* Na2Li3RuO4 (C2): SevenNet-0 (machine-learned potential) bulk modulus 61 GPa